First-principles data

r²SCAN predicts that HfTi3Bi in C2/m has a compression modulus of 98 GPa.
r²SCAN predicts that monoclinic AuAs$_2$ in C2/c has an avg. Bader vol. (Au) of 23.3 Å3 and an avg. Bader vol. (As) of 21.1 Å3.
r2SCAN+rVV10 predicts that monoclinic AgNaCsI$_3$ in P2$_1$/m has a V$_{zz}$ at the Cs nucleus of -3.42 ×10²¹ V/m², an asymmetry parameter of the electric field gradient at Cs of 0.17, a modulus of the cesium nuclear quadrupole coupling e²Qq/h of 0.284 MHz, a highest NQR transition frequency for Cs of 0.061 MHz, a V$_{zz}$ at the Na nucleus of 0.14 ×10²¹ V/m² and an asymmetry parameter of the electric field gradient at Na of 0.65.
r²SCAN gives tetragonal SnNbHf$_2$ in P4/mmm a worst-axis ρ$_{0λ}$ of 14.8 ×10⁻¹⁶ Ω m².
r²SCAN predicts that Sc3PSe2 in C2/m has an ω$_p$ of 3.64 eV, an rms electron group velocity at E$_F$ of 4.61 ×10⁵ m/s, a ρλ of 18.0 ×10⁻¹⁶ Ω m², a minimum plasma frequency of 3.05 eV, a ħω_p (max) of 3.94 eV and a ρλ product along the best axis of 15.5 ×10⁻¹⁶ Ω m².
r²SCAN predicts that rhombohedral Mn$_9$Nb$_2$Zr in R$\bar{3}$m has a Zr 4d PDOS per atom integrated over occupied states of 3.2, a Zr 4d-band center vs. E$_F$ (occupied states) of -1.93 eV, a Nb 4d PDOS per atom integrated over occupied states of 4.4, a Nb 4d-band center vs. E$_F$ (occupied states) of -1.95 eV, a Mn 3d PDOS per atom integrated over occupied states of 5.7 and a Mn 3d-band center vs. E$_F$ (occupied states) of -2.95 eV.
r2SCAN+rVV10 shifted to the HSE06 gap predicts that trigonal CdAt in P$\bar{3}$m1 has a calculated optical absorption onset relative to E$_g$ of 0.10 eV, a photon energy hν at the 10 per micron onset of direct absorption of 2.85 eV, an absorption coefficient at 589 nm from direct transitions of 2.3 per μm and an ideal solar cell efficiency η (thickness L = 0.5 μm, direct absorption) of 26.5 %.
r²SCAN predicts that Sc5Sn3 in I4/mcm has a density of electronic states at ε$_F$ of 0.52 per eV per atom.
r²SCAN predicts that orthorhombic CaSrGe$_2$ in Pmc2$_1$ has a V/N of 27 Å³/atom.
r2SCAN+rVV10 predicts that NaCl-type HgPo has a calculated band-gap energy of 0.0 eV.
r²SCAN predicts that cubic InZnPtNi in F$\bar{4}$3m has an avg. Bader vol. (Ni) of 13.0 Å3, an avg. Bader vol. (Pt) of 20.4 Å3, an avg. Bader vol. (Zn) of 11.6 Å3 and an avg. Bader vol. (In) of 14.5 Å3.
r2SCAN+U+rVV10 predicts that RbCoMnCl6 in P1 has an effective mass of electrons in the [110] direction of 4.5 m_0 and a conduction-band effective mass at 10° from [1$\bar{1}$$\bar{1}$] of 17 m_0.
r2SCAN+rVV10 predicts that orthorhombic Sn$_2$MnS$_3$ in Pnma has an occupied S 3p band center relative to the valence band maximum of -3.54 eV.
r²SCAN predicts that tetragonal PdRhV$_2$ in P4/mmm has a volume-specific absorption cross-section σ$_{abs}$/V of a small sphere in H₂O (400–700 nm) of 9.7 μm²/μm³ and a volume-specific absorption cross-section σ$_{abs}$/V of a small sphere in H₂O (700–1350 nm) of 3.2 μm²/μm³.
r2SCAN + spin-orbit coupling predicts that monoclinic C$_6$H$_{12}$N$_2$O$_4$ in P2$_1$ has a valence-band spin splitting Δ$_v$ of 3 meV and a conduction-band spin splitting Δ$_c$ of 0.00 meV.
r2SCAN+rVV10 shifted to the HSE06 gap predicts that monoclinic AgTeAt in C2/m has a static refractive index n(0) of 3.87, an ion-clamped dielectric constant of 15.0, an index of refraction n for 589 nm light of 3.91, a long-wavelength Δn of 1.831, a 589 nm birefringence of 2.402 and a photon energy hν at the 1 per micron onset of direct absorption of 0.75 eV.